Simulation summary

Task: estimate the r2SCAN+rVV10 result for iodoethane adsorbed on a-SiO2 (4.1 OH/nm²) (A = 1.45 nm² per cell) (remark: one patch of a glass that a learned potential made; the slab has a lower form).
Answer: minimum I(molecule)–H(surface) distance 2.71 Å and net QTAIM (Bader) charge of the adsorbed species 0.07 e